## Ni4GeSi in Pmmn, orthorhombic, -1.6% uniaxial strain along [010]
MACE-MPA-0 (machine-learned potential) results
E(ε) − E(0): 2.556 meV/atom
uniaxial normal stress (compression negative): -4.584 GPa

## rutile-type CaBr2
GGA-PBE results
harmonic mean of the directional hole effective masses: 1.766 mₑ